Computed values

Within HSE06 at r2SCAN's lattice, the (H_i + O_i) complex in polar orthorhombic HfO2 in No. 29 (charge +1, at a 3-fold site of O, C1 symmetry, local vibrational mode: the 2nd highest of 4, mainly a stretch of O-O) (remark: its lab check passed, but had no case like this; the structure may be metastable in r2SCAN) is found to have a harmonic wavenumber of 1066 cm-1.

Within ωB97X-D3(BJ), gaseous AlBrI⁻ (singlet, anion of: bromoiodoaluminium) is found to have a harmonic wavenumber (mode 1 of 3 in ascending order) of 76 cm-1, a harmonic wavenumber (mode 2 of 3 in ascending order) of 248 cm-1 and a harmonic wavenumber (mode 3 of 3 in ascending order) of 296 cm-1.

Within ωB97X-D3(BJ), gaseous MoH2Cl⁺ (quintet, rearranged, cation of: chlorodihydridomolybdenum) is found to have a harmonic wavenumber (mode 1 of 6 in ascending order) of 138 cm-1, a harmonic wavenumber (mode 2 of 6 in ascending order) of 201 cm-1, a harmonic wavenumber (mode 3 of 6 in ascending order) of 462 cm-1, a harmonic wavenumber (mode 4 of 6 in ascending order) of 783 cm-1, a harmonic wavenumber (mode 5 of 6 in ascending order) of 1157 cm-1 and a harmonic wavenumber (mode 6 of 6 in ascending order) of 3889 cm-1.

Within DFT-PBEsol, the band of the O-H stretch of weakly hydrogen-bonded OH bonded to two Al and Hf (2 modes per cell) at the reacting site after the step O-H* + O-HfCl3* → (O)2HfCl2* + HCl (earlier: HfCl4 binds at O-H and loses Cl as HCl) on α-Al2O3(0001) (hydroxylated, bridging OH: 15.3 nm⁻²) (1.4 nm² cell) (remark: such values missed their lab check in r2SCAN+rVV10; the product may have lower forms) is found to have a harmonic wavenumber (intensity-weighted mean) of 3510 cm-1.

Within ωB97X-D3(BJ), gaseous CO2⁻ (doublet, anion of: carbon dioxide) (remark: the ion is at best metastable) is found to have a harmonic wavenumber (mode 1 of 3 in ascending order) of 686 cm-1, a harmonic wavenumber (mode 2 of 3 in ascending order) of 1249 cm-1 and a harmonic wavenumber (mode 3 of 3 in ascending order) of 1771 cm-1.

The band of the bend of GeH bonded to three Ge (8 modes per cell) at the reacting site before the step Ge-H* + Hf(NMe2)4 → Ge-Hf(NMe2)3* + HNMe2 on 2×1-reconstructed (100) face of germanium with one hydrogen atom chemisorbed on every dimer atom (1.3 nm² cell) was studied in DFT-PBEsol, where its harmonic wavenumber (intensity-weighted mean) equals 528 cm-1.

B on Si's site next to Mg on Si's site in alpha-quartz SiO2 in P3221 (charge -1, C1 symmetry, local vibrational mode: the 2nd highest of 4) was studied in PBEsol at r2SCAN's lattice (remark: its lab check passed, but had no case like this), where its harmonic wavenumber equals 1347 cm-1.

Within DFT-PBEsol, the band of the antisymmetric N-H stretch of weakly hydrogen-bonded NH2 bonded to Si (2 modes per cell) at the reacting site after the step N-H* + Hf(MeCp)2Me(OMe) → N-Hf(MeCp)2(OMe)* + CH4 on (0001) face of beta-Si3N4 carrying 6.0 NH2 sites and 6.0 NH sites per nm² (1.5 nm² cell) (remark: such values missed their lab check in r2SCAN+rVV10; the product may have lower forms) is found to have a harmonic wavenumber (intensity-weighted mean) of 3490 cm-1.

Within DFT-PBEsol, the band of the Si-P stretch of PH2 bonded to Si (mixed with the motion of the slab's own bonds; one mode per cell) at the reacting site after the step PH3(g) → PH2* + H* (at two neighbouring top atoms (bare Si and bare Si)) on otherwise H-covered Si(111) (1.2 nm² cell) (remark: the product may have lower forms) is found to have a harmonic wavenumber of 452 cm-1.

Within RPBE at r2SCAN's lattice, the point defect N_O in zincite (ZnO) (charge -1, C3v symmetry, local vibrational mode: the 2nd highest of 3, mainly a stretch of Zn-N) (remark: its lab check passed, but had no case like this) is found to have a harmonic wavenumber of 622 cm-1.

Within DFT-PBEsol, the band of the antisymmetric C-H stretch of CH3 bonded to C (6 modes per cell) at the reacting site after the step N-H* + Hf(NEtMe)4 → N-Hf(NEtMe)3* + HNEtMe on AlN(10-10), with one NH2 on each top Al and one H on each top N (0.9 nm² cell) (remark: the product may have lower forms) is found to have a harmonic wavenumber (intensity-weighted mean) of 3021 cm-1.

Within RPBE at r2SCAN's lattice, the (P_Si + C_i) complex in 4H-SiC (4H polytype, charge 0, Cs symmetry, local vibrational mode: the 3rd highest of 4, mostly of atoms other than the defect's C and P, in a phonon gap) (remark: its lab check passed, but had no case like this) is found to have a harmonic wavenumber of 714 cm-1.